- wurtzite GaN [P63mc], vacancy of Ga next to interstitial H, charge -2, Cs symmetry, local vibrational mode: the 3rd highest of 4, a bend or wag of H across its bond to N: r²SCAN share of the mode's kinetic energy (on the defect's H) 0.90, share of the mode's kinetic energy (on an N 1.03 Å from the defect's H) 0.09, angle of the motion from the c axis (for the defect's H) 86 degrees
- beta-trisilicon tetranitride, defect pair of magnesium at the silicon position and titanium at the silicon position, charge -2, C1 symmetry, local vibrational mode: the 4th highest of 4, mostly of atoms other than the defect's Mg, in a phonon gap: r²SCAN share of the mode's kinetic energy (on an N 1.95 Å from the defect's Mg) 0.36, share of the mode's kinetic energy (on a nearby Ti) 0.11, share of the mode's kinetic energy (on a nearby Si, the higher in share of 2 such) 0.08, share of the mode's kinetic energy (on the defect's Mg) 0.03, share of the mode's kinetic energy (on a nearby Si, the lower in share of 2 such) 0.03
- α-aluminum(III) oxide [#167], defect pair of carbon at the aluminum position and carbon at the aluminum position, charge +2, Ci symmetry, local vibrational mode: the 3rd highest of 6, shared by the defect's C and C: r²SCAN share of the mode's kinetic energy (on one of the defect's two C) 0.38, share of the mode's kinetic energy (on the other of the defect's two C) 0.37, share of the mode's kinetic energy (on an O 1.31 Å from the defect's C, the higher in share of 2 such) 0.06, share of the mode's kinetic energy (on an O 1.31 Å from the defect's C, the lower in share of 2 such) 0.06, share of the mode's kinetic energy (on an O 1.32 Å from the defect's C, the higher in share of 2 such) 0.04, share of the mode's kinetic energy (on an O 1.32 Å from the defect's C, the lower in share of 2 such) 0.04
- 4H-carborundum, defect pair of a carbon-on-silicon antisite defect and phosphorus at the silicon position, 4H polytype, charge +1, C1 symmetry, local vibrational mode: the 5th highest of 7, mostly of atoms other than the defect's C and P, in a phonon gap: r²SCAN share of the mode's kinetic energy (on a C 1.68 Å from the defect's C, the higher in share of 2 such) 0.16, share of the mode's kinetic energy (on a C 1.67 Å from the defect's C) 0.12, share of the mode's kinetic energy (on a C 1.72 Å from the defect's C) 0.12, share of the mode's kinetic energy (on a C 1.84 Å from the defect's P) 0.11, share of the mode's kinetic energy (on a C 1.81 Å from the defect's P) 0.07, share of the mode's kinetic energy (on the defect's C) 0.06